InMe3 adsorbed on Si0.5Ge0.5(100)-(2×1), with one Cl on each dimer atom, coverage 0.82 per nm², reacted: split into InCH3Cl (with Cl from the surface, on Si) and C2H6 (unbound), 2 In-C bonds opened and 1 C-C bond formed by rev-vdW-DF2//r2SCAN+rVV10 (remark: not checked against measurements; one random arrangement of the alloy; other products may be lower) -> E<sub>ads</sub> for reactive adsorption from the gas phase (negative if exothermic) -1.72 eV
AlMe3 adsorbed on bare AlN(10-10), coverage 1.08 per nm², reacted: split into AlC2H6 (on Al and N) and CH3 (on Al), 1 Al-C bond opened by ωB97M-V//r2SCAN+rVV10 (remark: not checked against measurements; counts from the monomer, though the vapour can be largely dimers; other products may be lower) -> E<sub>ads</sub> for reactive adsorption from the gas phase (negative if exothermic) -3.55 eV
HF adsorbed on hydroxylated MgO(111), with 13.1 bridging OH per nm², coverage 1.09 per nm², reacted: split into F (on Mg) and OH2 (with OH from the surface, unbound), 1 F-H bond opened by rev-vdW-DF2//r2SCAN+rVV10 (remark: not checked against measurements; other products may be lower) -> E<sub>ads</sub> for reactive adsorption from the gas phase (negative if exothermic) -1.48 eV
PCl<sub>3</sub> bound to hydroxylated monoclinic HfO<sub>2</sub>(-111), areal OH densities: terminal 2.3/nm², bridging 2.3/nm², coverage 0.76 per nm², reacted: split into PCl2 (on Hf and O) and Cl (on Hf), 1 P-Cl bond opened by r2SCAN+rVV10 (remark: not checked against measurements; other products may be lower) -> E<sub>ads</sub> for reactive adsorption from the gas phase (negative if exothermic) -2.68 eV
tBuCOOH adsorbed on amorphous SiO2 with 2.1 OSiMe3 and 2.1 OH per nm², coverage 0.69 per nm², reacted: C6H13O2 (with CH3 from the surface, on Si) by r2SCAN+rVV10 (remark: not checked against measurements; one small patch, and a learned potential made the glass; the surface is metastable, as it has a lower form; other products may be lower) -> E<sub>ads</sub> for reactive adsorption from the gas phase (negative if exothermic) -1.22 eV
B<sub>2</sub>H<sub>6</sub> on clean Ru(0001), coverage 0.99 per nm², reacted: split into B2H5 (on Ru) and H (on Ru), 2 B-H bonds opened by RPBE (remark: the same calculation in r2SCAN+rVV10 missed its lab check) -> E<sub>ads</sub> for reactive adsorption from the gas phase (negative if exothermic) -2.29 eV
ClF<sub>3</sub> adsorbed on clean Si(100)-(2×2), primitive cell, buckled dimers, coverage 0.85 per nm², reacted: split into Cl (on Si) and 3 × F (on Si), 3 Cl-F bonds opened by ωB97M-V//r2SCAN+rVV10 (remark: the same calculation in r2SCAN+rVV10 missed its lab check) -> E<sub>ads</sub> for reactive adsorption from the gas phase (negative if exothermic) -15.73 eV
amorphous Al<sub>2</sub>O<sub>3</sub> bearing 7.2 OH per nm², with adsorbed ClF<sub>3</sub>, coverage 0.90 per nm², reacted: split into OFCl (with O from the surface, unbound) and 2 × F (on Al), 2 Cl-F bonds opened by rev-vdW-DF2//r2SCAN+rVV10 (remark: not checked against measurements; one small patch, and a learned potential made the glass; the surface is metastable, as it has a lower form; other products may be lower) -> E<sub>ads</sub> for reactive adsorption from the gas phase (negative if exothermic) -2.33 eV
GeH4 adsorbed on Ir(111), with a quarter layer of O in fcc hollows (2×2), coverage 0.98 per nm², reacted: split into GeH2 (on Ir) and 2 × H (on Ir), 2 Ge-H bonds opened by r2SCAN+rVV10 (remark: not checked against measurements; other products may be lower) -> E<sub>ads</sub> for reactive adsorption from the gas phase (negative if exothermic) -2.55 eV
ZrCp(NMe2)3 adsorbed on amorphous InGaZnO4 with 6.9 OH per nm², coverage 0.86 per nm², reacted: ZrC11H24N3 (with H from the surface, on Ga and O) by rev-vdW-DF2//r2SCAN+rVV10 (remark: not checked against measurements; one small patch, and a learned potential made the glass; the surface is metastable, as it has a lower form; other products may be lower) -> E<sub>ads</sub> for reactive adsorption from the gas phase (negative if exothermic) -2.16 eV
trimethylchlorosilane (TMCS) adsorbed on clean Pt(111), coverage 0.94 per nm², reacted: split into SiC3H9 (on Pt) and Cl (on Pt), 1 Si-Cl bond opened by rev-vdW-DF2 (remark: the same calculation in r2SCAN+rVV10 missed its lab check; other products may be lower) -> E<sub>ads</sub> for reactive adsorption from the gas phase (negative if exothermic) -1.15 eV
PH<sub>3</sub> on θ-TaN(0001), clean Ta-terminated slab, coverage 1.12 per nm², reacted: split into PH (on Ta) and 2 × H (on Ta), 2 P-H bonds opened by rev-vdW-DF2 (remark: the same calculation in r2SCAN+rVV10 missed its lab check; the surface is metastable, as it has a lower form; other products may be lower) -> E<sub>ads</sub> for reactive adsorption from the gas phase (negative if exothermic) -5.27 eV
XeF<sub>2</sub> on OH-terminated hexagonal La<sub>2</sub>O<sub>3</sub>(0001) with 10.0 OH per square nanometre, coverage 0.83 per nm², reacted: split into Xe (unbound) and 2 × F (on La), 2 Xe-F bonds opened by r2SCAN+rVV10 (remark: not checked against measurements; one of several forms of this termination; the surface is metastable, as it has a lower form; other products may be lower) -> E<sub>ads</sub> for reactive adsorption from the gas phase (negative if exothermic) -4.72 eV
adsorbed SiHCl<sub>3</sub> on a hydroxylated wurtzite ZnO(10-10) slab with 3.0 terminal OH, 3.0 bridging OH and 3.0 H<sub>2</sub>O per square nanometre, coverage 0.75 per nm², reacted: split into SiOH2Cl2 (with OH from the surface, unbound) and Cl (on Zn), 1 Si-Cl bond opened by HSE06-D3//r2SCAN+rVV10 (remark: not checked against measurements; other products may be lower) -> E<sub>ads</sub> for reactive adsorption from the gas phase (negative if exothermic) -1.73 eV
GaMe3 adsorbed on fluorinated β-Ga2O3(010), with 2.9 terminal F and 8.7 bridging F per nm², coverage 0.73 per nm², reacted: split into GaC2H6 (on F) and CH3 (on Ga), 1 Ga-C bond opened by HSE06-D3//r2SCAN+rVV10 (remark: not checked against measurements; the surface is metastable, as it has a lower form; other products may be lower) -> E<sub>ads</sub> for reactive adsorption from the gas phase (negative if exothermic) -2.73 eV
AlMe2Cl adsorbed on GaN(10-10), with one F on each top Ga and one H on each top N, coverage 1.01 per nm², reacted: split into AlCH3FCl (with F from the surface, on F) and CH3 (on Ga), 1 Al-C bond opened by RPBE-D3//r2SCAN+rVV10 (remark: not checked against measurements; counts from the monomer, though the vapour can be largely dimers; other products may be lower) -> E<sub>ads</sub> for reactive adsorption from the gas phase (negative if exothermic) -2.25 eV
SiCl4 adsorbed on bare Ni(111), coverage 1.20 per nm², reacted: split into SiCl2 (on Ni) and 2 × Cl (on Ni), 2 Si-Cl bonds opened by vdW-DF2 (remark: the same calculation in r2SCAN+rVV10 missed its lab check; other products may be lower) -> E<sub>ads</sub> for reactive adsorption from the gas phase (negative if exothermic) -1.48 eV
SiI<sub>4</sub> adsorbed on the clean RuAl(110) surface, coverage 1.00 per nm², reacted: split into SiI (on Ru) and 3 × I (on Ru), 3 I-Si bonds opened by vdW-DF2 (remark: the same calculation in r2SCAN+rVV10 missed its lab check; other products may be lower) -> E<sub>ads</sub> for reactive adsorption from the gas phase (negative if exothermic) -4.60 eV
MeCHO adsorbed on amorphous Si2N2O with 1.7 NH2, 3.4 OH and 3.4 NH per nm², coverage 0.85 per nm², reacted: C2H6NO (with NH2 from the surface, on Si) by rev-vdW-DF2//r2SCAN+rVV10 (remark: not checked against measurements; one small patch, and a learned potential made the glass; the surface is metastable, as it has a lower form; other products may be lower) -> E<sub>ads</sub> for reactive adsorption from the gas phase (negative if exothermic) -1.18 eV
SiCl4 adsorbed on bare zinc-blende ZnS(110), coverage 0.82 per nm², reacted: split into SiCl3 (on S and Zn) and Cl (on Zn), 1 Si-Cl bond opened by HSE06-D3//r2SCAN+rVV10 (remark: the same calculation in r2SCAN+rVV10 missed its lab check; other products may be lower) -> E<sub>ads</sub> for reactive adsorption from the gas phase (negative if exothermic) -0.82 eV
SiF<sub>4</sub> on clean CoSi<sub>2</sub>(111) with a Si-Co-Si trilayer termination, coverage 0.91 per nm², reacted: split into SiF3 (on Co) and F (on Si), 1 Si-F bond opened by rev-vdW-DF2 (remark: not checked against measurements; other products may be lower) -> E<sub>ads</sub> for reactive adsorption from the gas phase (negative if exothermic) -0.65 eV
SiHCl<sub>3</sub> on pristine cubic (bixbyite) Y<sub>2</sub>O<sub>3</sub>(111), coverage 0.52 per nm², reacted: split into SiHCl2 (on O) and Cl (on Y), 1 Si-Cl bond opened by r2SCAN+rVV10 (remark: not checked against measurements; other products may be lower) -> E<sub>ads</sub> for reactive adsorption from the gas phase (negative if exothermic) -4.02 eV
acetic acid adsorbed on bare rutile TiO2(110), coverage 0.87 per nm², reacted: split into C2H3O2 (on Ti) and H (on O), 1 O-H bond opened by RPBE-D3//r2SCAN+rVV10 (remark: depends on the slab's thickness; other products may be lower) -> E<sub>ads</sub> for reactive adsorption from the gas phase (negative if exothermic) -1.64 eV
O<sub>3</sub> on pristine cubic (bixbyite) In<sub>2</sub>O<sub>3</sub>(111), coverage 0.56 per nm², reacted: split into O2 (on In) and O (on In and O), 1 O-O bond opened by r2SCAN+rVV10 (remark: other products may be lower) -> E<sub>ads</sub> for reactive adsorption from the gas phase (negative if exothermic) -1.46 eV
O<sub>2</sub> on W(110) precovered with 0.5 ML O in threefold hollow sites, (2×1) cell, coverage 0.88 per nm², reacted: split into 2 × O (on W), 1 O-O bond opened by RPBE (remark: not checked against measurements; other products may be lower) -> E<sub>ads</sub> for reactive adsorption from the gas phase (negative if exothermic) -6.88 eV
F<sub>2</sub> on clean Rh(111), coverage 1.01 per nm², reacted: split into 2 × F (on Rh), 1 F-F bond opened by vdW-DF2 (remark: the same calculation in r2SCAN+rVV10 missed its lab check) -> E<sub>ads</sub> for reactive adsorption from the gas phase (negative if exothermic) -5.28 eV
SiMe2Cl2 adsorbed on bare Ge(100), with buckled dimers (p(2×2)), coverage 0.78 per nm², reacted: split into SiC2H6Cl (on Ge) and Cl (on Ge), 1 Si-Cl bond opened by RPBE-D3//r2SCAN+rVV10 (remark: the same calculation in r2SCAN+rVV10 missed its lab check; other products may be lower) -> E<sub>ads</sub> for reactive adsorption from the gas phase (negative if exothermic) -1.29 eV
GaMe3 adsorbed on bare β-Si3N4(0001), coverage 0.67 per nm², reacted: split into Ga (on N) and 3 × CH3 (on Si), 3 Ga-C bonds opened by RPBE-D3//r2SCAN+rVV10 (remark: not checked against measurements; the surface is metastable, as it has a lower form) -> E<sub>ads</sub> for reactive adsorption from the gas phase (negative if exothermic) -6.15 eV
InMe3 adsorbed on fluorinated monoclinic ZrO2(-111), with 18.0 F per nm², coverage 0.75 per nm², reacted: split into InC2H6 (on F) and CH3 (on Zr), 1 In-C bond opened by HSE06-D3//r2SCAN+rVV10 (remark: not checked against measurements; the surface is metastable, as it has a lower form; other products may be lower) -> E<sub>ads</sub> for reactive adsorption from the gas phase (negative if exothermic) -1.48 eV